r2SCAN meta-GGA predicts that orthorhombic BaSr$_{3}$Ni$_{2}$O$_{8}$ (barium strontium nickel oxide) (space group Amm2) (remark: doubtful: it includes the strain energy of another functional's geometry) has a mixing energy relative to Ba$_{2}$NiO$_{4}$ and Sr$_{2}$NiO$_{4}$ in the I4/mmm structure of 8.542 meV per atom.